| formula | space group | case | functional | remark | result |
|---|---|---|---|---|---|
| α-cristobalite SiO2(101) with 4.9 F per nm² | - | ligand transfer F* + B(CH3)3 → CH3* + BF(CH3)2, which hands CH3 to a top Si atom (originally bonded to 3 O and 1 F), 1.63 nm² cell | transition-state theory on rev-vdW-DF2//r2SCAN+rVV10 | r2SCAN+rVV10 missed its lab check on barriers | log10 of the rate per empty site in s⁻¹ for gas-phase reactant at 1 Torr crossing the barrier at 150 °C -19.6; log10 of the rate per empty site in s⁻¹ for gas-phase reactant at 1 Torr crossing the barrier at 250 °C -16.0; log10 of the rate per empty site in s⁻¹ for gas-phase reactant at 1 Torr crossing the barrier at 350 °C -13.6; log10 of the kinetic constant in s⁻¹ for the adsorbed molecule passing over the barrier at 150 °C -10.8; log10 of the kinetic constant in s⁻¹ for the adsorbed molecule passing over the barrier at 250 °C -6.8; log10 of the kinetic constant in s⁻¹ for the adsorbed molecule passing over the barrier at 350 °C -4.1 |
| Ga substituting for Al near the interface of Al2O3 on Al0.25Ga0.75N(0001) | - | Al0.25Ga0.75N(0001)/a-Al2O3, Ga face, interface 1, 1.7 Å into a-Al2O3, site coordinated by 5 O | TASK | one site in one model; the same calculation in HSE06 missed its lab check | effective U for charge state -1 -1.24 eV |
| rutile GeO2 | P42/mnm | Ga on Ge's site next to a vacancy of O, charge 0, spin 1/2, about Cs symmetry, nucleus: Ge with 5 O at 1.86 to 1.93 Å, with the most spin | HSE06 | this charge is never the stable one; the isotropic part lacks core polarization | principal HFCC A(⁷³Ge), smallest in magnitude -423 MHz; ⁷³Ge principal hyperfine coupling constant of intermediate magnitude -423 MHz; ⁷³Ge principal hyperfine coupling constant (largest in magnitude) -459 MHz |
| an O vacancy in amorphous In-Si oxide (In:Si = 5:1) | - | mean over sites | HSE06 + transition-state theory with r2SCAN prefactors | a learned potential made the glass; not checked against measurements | lg(k/s⁻¹) of lowest-barrier vacancy hopping at 100 °C in charge state +2 3.6; lg(k/s⁻¹) of lowest-barrier vacancy hopping at 250 °C in charge state +2 6.3; lg(k/s⁻¹) of lowest-barrier vacancy hopping at 400 °C in charge state +2 7.8 |
| HfSiO4 | I41/amd | Co on Hf's site, charge +1, spin 3, about C1 symmetry, nucleus: O with 1 Si at 1.67 Å and 1 Hf at 2.15 Å, 2.86 Å from the atom with the most spin | PBEsol on HSE06 geometries | a lower, rearranged state exists; the ground state is unsure | ¹⁷O hyperfine coupling (A_xx + A_yy + A_zz)/3 -3.43 MHz; ¹⁷O anisotropic HFCC A_aniso (A∥ = A_iso + 2A_aniso) -11.1 MHz; ¹⁷O quadrupole coupling constant -5.52 MHz; N↑ − N↓ in the atom's Voronoi cell 0.494 electrons |
| Si0.5Ge0.5(100) with OH and H coadsorbed at the Si and Ge sites, respectively, of every dimer, on alternate sides of the row | - | N atom (in C8H26N4Sn; bonded to H, 2 C and Sn; donating an H bond to O; N-C 1.47 Å, N-Sn 2.44 Å) of reacted Sn(NMe2)4 (turned into C8H26N4Sn (with H2 from the slab, on Ge)), adsorbate coverage of 0.82 per nm² | r2SCAN ΔSCF on r2SCAN+rVV10 geometries | not checked against measurements; one random arrangement of the alloy; other products may be lower | N 1s binding energy shift with respect to N bound to 2 C and one Sn in gas-phase TDMASn 0.96 eV; N 1s BE shift (initial-state only, vs. N bound to 2 C and Sn in TDMASn gas) 1.94 eV; final-state (screening) part of the N 1s shift relative to N bonded to 2 C and Sn in gaseous Sn(NMe2)4 -0.98 eV |
| O vacancy near the o-Hf0.5Zr0.5O2(100)/a-Al2O3 interface | - | z = 1.0 Å into a-Al2O3 (z = 0 at interface 2), bonding neighbors: 2 Al, 1 Zr | HSE06 | one site in one model; a lower structure may be missing; this method missed its lab check | effective U for charge state +1 0.39 eV |
| bond-breaking step RuOF4* → RuF4* + O* on boron-precovered ruthenium (0001), 23.6 B nm⁻² | - | slab area 1.02 × 10⁻¹⁴ cm² per cell | rev-vdW-DF2 | this method missed its lab check on clean surfaces' barriers; the layer has a lower arrangement that the search missed; the surface itself rearranges; the layer rearranges into a higher form than its reference, and a lower one may exist; the search may have missed a lower arrangement of the layer; it binds differently on the clean surface; further bonds break past the saddle | E_TS(covered) − E_TS(clean), both relative to the gas phase 0.06 eV |
| AlN | - | tantalum dopant on an aluminum site, charge -1, spin 3/2, about Cs symmetry, nucleus: N with 3 Al at 1.82 to 1.86 Å and 1 Ta at 2.08 Å, 2.08 Å from the atom with the most spin, mean of 2 alike | r2SCAN on HSE06 geometries | sensitive to the k-mesh; the sign means little, as η is near 1 | ¹⁴N nuclear quadrupole coupling constant 0.20 MHz |
| bare β-Ga2O3 (010) surface | - | surface O atom (bonded to 2 Ga, and to Ga of the adsorbate; 0.4 Å above the adsorbate-free surface's top heavy atom) beside reacted GaEt3 (split into C4H10Ga (on O) and C2H5 (on Ga)), adsorbate coverage of 0.73 per nm² | r2SCAN ΔSCF on r2SCAN+rVV10 geometries | its lab check passed, but had no case like this; the surface is metastable, as it has a lower form; other products may be lower | O 1s binding energy (referenced to the vacuum level of the adsorbate-free surface, calibrated to one measured line) 537.19 eV; O 1s BE shift from the substrate signal 0.85 eV; initial-state O 1s chemical shift referenced to the substrate signal 0.96 eV; ΔBE_final(O 1s) vs. substrate peak -0.11 eV |
| rutile SnO2 | P42/mnm | Tc on Sn's site, charge +2, spin 1/2, about D2h symmetry, nucleus: O with 3 Sn at 2.04 to 2.10 Å, 3.78 Å from the atom with the most spin, mean of 4 alike | r2SCAN on HSE06 geometries | in a test radical the isotropic part was over 25% off the all-electron value | ¹⁷O hyperfine coupling (A_xx + A_yy + A_zz)/3 -8.22 MHz; ¹⁷O anisotropic HFCC A_aniso (A∥ = A_iso + 2A_aniso) -2.10 MHz |
| m-HfO2 | - | defect pair of a tin dopant on a hafnium site and a niobium dopant on a hafnium site, charge 0, spin 1/2, about C1 symmetry, nucleus: Hf with 7 O at 2.05 to 2.25 Å, 3.4 Å from the atom with the most spin | HSE06 | - | N↑ − N↓ in the atom's Voronoi cell 0.007 electrons; d contribution to the site's PAW-sphere spin magnetisation 0.006 electrons |
| bare TiN(100) surface | - | C atom (in C4H12NSi; bonded to N and 3 C) of the adsorbed product of the step SiH2(NHtBu)2 → SiH2(NHtBu)* + NHtBu*, adsorbate coverage of 0.86 per nm² | r2SCAN ΔSCF on r2SCAN+rVV10 geometries | its lab check passed, but had no case like this; the program warned about the relaxation's electronic state; the product may have lower forms; the hole is probably overscreened in this small cell | C 1s binding energy (referenced to the Fermi level, calibrated to one measured line) 287.73 eV |
| the reaction WO2Cl2(g) + 1/2 CH3CH2OH(g) → W(s) + CO2(g) + 2 HCl(g) + 1/2 H2O(g) | - | - | RPBE//rev-vdW-DF2 | this method missed its lab check, putting depositions too far uphill | reaction energy from total electronic energies 2.04 eV; reaction Gibbs energy at 200 °C with all gaseous species at partial pressures of 1 bar 0.69 eV; reaction Gibbs energy at 300 °C with all gaseous species at partial pressures of 1 bar 0.44 eV; reaction Gibbs energy at 400 °C with all gaseous species at partial pressures of 1 bar 0.20 eV |
| amorphous mixed oxide of indium, gallium and zinc in the atomic proportions 2:1:2 | - | In atom (bonded to 5 O at 2.09 to 2.25 Å), pristine, quenched model 6 | r2SCAN with semicore states | such values missed their lab check, which had only other elements; a learned potential made the glass | ¹¹⁵In nuclear quadrupole coupling constant (C_Q) 176 MHz |
| amorphous In-Ga-Zn oxide (In:Ga:Zn = 2:3:1) | - | O atom (bonded to 2 In and 2 Ga at 1.87 to 2.18 Å), defect-free, quenched sample 4 | LAK on r2SCAN geometries | such values missed their lab check; a learned potential made the glass | electric quadrupole coupling constant C_Q of the O-17 nucleus 1.96 MHz |
| single Mn adatom on 3% biaxially tensile-strained Mo(110) | - | - | r2SCAN+rVV10 | this method missed its lab check on metal adatoms | energy of adsorption from the free atom (negative for stable adsorption) -3.321 eV |
| clean (111) surface of palladium | - | C atom (bonded to 3 H and Si; one of 3 alike) of intact adsorbed SiMe3(NMe2), adsorbate coverage of 0.95 per nm² | PBEsol ΔSCF on r2SCAN+rVV10 geometries | not checked against measurements | core-level C 1s binding-energy shift (relative to C bonded to 3 H and Si in gaseous SiMe3(NMe2), after adding the adsorbate-free surface's work function) -0.71 eV |
| Zr | No. 194 | pure shear stress on the (0001) plane in the [2-1-10] direction | RPBE | - | shear stress (true) at 17.5% applied shear strain 3.09 GPa; shear stress (true) at 19.2% applied shear strain 3.01 GPa; shear stress (true) at 21% applied shear strain 2.85 GPa |
| monoclinic ZrO2 | - | defect pair of a strontium dopant on a zirconium site and a gallium dopant on a zirconium site, charge -3, atom: O with 1 Ga at 1.87 Å, 1 Zr at 2.02 Å and 1 Sr at 2.36 Å, 1.9 Å from the defect | PBEsol ΔSCF on r2SCAN geometries | such values missed their lab check | O 1s core-level shift relative to the same site in the perfect crystal -1.10 eV; O 1s core-level binding energy shift relative to the average over O sites in the perfect crystal -1.32 eV |
| C | No. 227 | defect pair of the carbon self-interstitial and a germanium substitutional, charge -1, spin 1/2, about Cs symmetry, nucleus: C with 4 C at 1.44 to 1.58 Å, 2.22 Å from the atom with the most spin, mean of 2 alike | HSE06 | - | isotropic ¹³C hyperfine coupling constant 68.0 MHz; dipolar ¹³C hyperfine coupling constant T (A∥ = a_iso + 2T) 5.35 MHz; N↑ − N↓ in the atom's Voronoi cell 0.040 electrons; s contribution to the site's PAW-sphere spin magnetisation 0.009 electrons; net p-electron spin within the atom's projector augmented-wave sphere 0.024 electrons |
| amorphous mixed oxide of indium, gallium and zinc in the atomic proportions 1:4:1 | - | Ga atom (bonded to 4 O; 3.69 Å from the defect) at interstitial H (charge -1; as a hydroxyl; nearest metals Ga at 2.3 Å, Zn at 2.6 Å, Ga at 2.6 Å, In at 2.8 Å and Zn at 2.9 Å) | HSE06 on r2SCAN geometries | such values missed their lab check; a learned potential made the glass; metals trap two of the electrons, and in HSE06 such forms are almost never as stable as charge +1; includes a lasting rearrangement of the glass | NQCC C_Q for Ga-71 17.0 MHz |
| bare MgO(100) surface | - | C atom (bonded to 2 C and F) of intact adsorbed hexafluorobutadiene, adsorbate coverage of 0.71 per nm² | r2SCAN on r2SCAN+rVV10 geometries | at best metastable, as a reacted form is lower | ground-state partial charge on C from Bader analysis 0.79 e; Bader charge on core-ionised C, counting the hole's positive charge -0.57 e; Bader electron gain ΔN of the adsorbate in response to core ionization (overestimates the transferred charge) 0.15 |
| amorphous gallium zinc oxide with an atomic Ga:Zn ratio of 1:1 | - | Ga atom (bonded to 5 O; 3.93 Å from the defect) at an O vacancy (charge +2; the missing O was bonded to 2 Ga and 1 Zn; nearest metals Ga at 2.7 Å, Ga at 3.2 Å, Ga at 3.3 Å, Zn at 3.4 Å and Ga at 3.5 Å) | LAK on r2SCAN geometries | such values missed their lab check; a learned potential made the glass; includes a lasting rearrangement of the glass | NQCC C_Q for Ga-71 18.1 MHz |